Formula  Case  Method  Remark  Rising-edge energy at 0.25 Mb in the O K-edge absorption spectrum [eV]  Centre of gravity of the oxygen K-edge X-ray absorption spectrum over 528–548 eV [eV]  Energy position of peak 1 of 3 in the O K-edge X-ray absorption near-edge structure [eV]  O K-edge XAS peak position (peak 2 of 3) [eV]  O K-edge absorption peak energy (3rd of 3 peaks) [eV]
In-Ga-Zn oxide (amorphous, 3:1:2 metal atomic ratio)  O atom (neighbours Zn at 1.91 Å (which has 4 O), In at 2.04 Å (5 O), In at 2.11 Å (5 O)), quenched structure 5, no defects, broadening of 1 eV, energy axis shifted so the ZnO peak matches experiment  LAK with a full core hole on r²SCAN geometries  such values missed their lab check; a learned potential made the glass  531.38  538.49  532.9  537.5  543.1